Computed values

Task: estimate the MACE-MPA-0 (machine-learned potential) result for NiY$_{2}$O$_{4}$ in I4/mmm, #139.
Answer: volume 12.1 Å³ per atom

Q: What does PBE give for Pb$_{2}$BiNbO$_{6}$ in Amm2, #38 (uniaxial strain ∥ [001]: +2%) (remark: doubtful)?
A: The hole mass (harmonic mean over directions) is 0.764 m_e.

Q: What does PET-OMAD-S+D3(BJ) (machine-learned potential) give for PbZn4S5 in R3m (remark: without LO-TO splitting)?
A: The highest zone-center phonon is 358 cm⁻¹.

Task: estimate the SCAN result for RuPtNiAl$_{3}$ in P4mm, #99 (remark: doubtful: it includes the strain energy of another functional's geometry).
Answer: formation energy -0.98 eV per atom

Q: What does AM05 give for BaKF₃ in No. 221?
A: The volume is 20.4 Å³ per atom.

Task: estimate the PBE result for GaSc$_{2}$BN$_{4}$ in Pm, #6.
Answer: electron effective mass 0.82 electron masses

Q: What does r²SCAN give for ordered Zr$_{0.25}$Hf$_{0.75}$N in C2/m, #12 (lattice parameters set to ZrTi$_{3}$N$_{4}$ values)?
A: The calculated band gap is 0.00 eV.

Task: estimate the PBE result for BiNbI$_{8}$ in C2/m, #12 (remark: doubtful: the gap is so narrow that the bands may be inverted).
Answer: electron effective mass 0.51 electron masses

Q: What does MACE-MPA-0 (machine-learned potential) give for TiHf$_{2}$C$_{2}$N in I4mm, #107 (uniaxial strain ∥ [110]: -1.5%)?
A: The volume is 11.4 Å³ per atom.

Q: What does PET-OMat-S (machine-learned potential) give for AuAgSn$_{2}$ in P-3m1, #164?
A: The volume is 24.1 Å³ per atom.

Task: estimate the rev-vdW-DF2 result for VSn$_{3}$S$_{7}$Se in P3m1, #156.
Answer: volume 22.2 Å³ per atom

Q: What does PBEsol+SOC give for TaIrCo2 in P4/mmm?
A: The density of states within about 0.2 eV of the Fermi level is 0.804 states/eV per atom and the mean Fermi velocity is 3.055 10⁵ m/s.

Task: estimate the WC result for TiSiO4 in C2 (+1.5% biaxial strain in the (001) plane).
Answer: mean in-plane stress, positive in tension 2.289 GPa

Q: What does r²SCAN give for ordered MgTe$_{0.25}$Se$_{0.25}$S$_{0.5}$ in Cm, #8 (remark: doubtful)?
A: The hole mass (harmonic mean over directions) is 0.662 m_e.

Task: estimate the LDA result for SrPbTi$_{2}$O$_{6}$ in P4/mmm, #123 (remark: doubtful).
Answer: electron effective mass 0.60 electron masses

Task: estimate the PBEsol result for AgAu$_{2}$Sn in F-43m, #216.
Answer: volume 18.6 Å³ per atom

Q: What does PET-OMat-S (machine-learned potential) give for FeNiGe$_{2}$ in Pmc2$_{1}$, #26 (under biaxial strain of -2.25% in the (001) plane, other dimensions fixed)?
A: The energy relative to the unstrained cell is 12.82 meV/atom and the mean in-plane stress, positive in tension is -7.323 GPa.

Task: estimate the PBEsol result for TaNb$_{2}$VO$_{10}$ in Pm, #6 ((001) plane strained biaxially by -1.5%).
Answer: longest distance from V to its first shell of neighbours 2.054 Å and strain normal to the (001) plane 1.296 %

Q: What does GFN1-xTB (tight binding) give for ordered Ga$_{0.5}$Al$_{0.5}$As in Pmn2$_{1}$, #31?
A: The volume is 22.8 Å³ per atom.

Q: What does PBE give for Mg$_{2}$ZnO$_{3}$ in P-3m1, #164 (uniaxial strain ∥ [0001]: -1%)?
A: The lowest optical phonon at the zone centre (negative if imaginary) is 134.9 cm⁻¹.

Task: estimate the WC result for CdCuO$_{2}$ in R3m, #160 (uniaxially strained by +1% along [0001], zero transverse strain).
Answer: magnetic moment 0.00 μB per atom

Q: What does PBE give for ordered Hf$_{0.5}$Zr$_{0.5}$Se$_{2}$ in Pmmn, #59?
A: The volume is 24.1 Å³ per atom.

Task: estimate the optB88-vdW result for ordered Zr$_{0.8}$Hf$_{0.2}$O$_{2}$ in Immm, #71.
Answer: calculated band gap 3.40 eV

Q: What does MS2 give for a sheet of WS2?
A: The lowest optical phonon at the zone centre (negative if imaginary) is 303.8 cm⁻¹.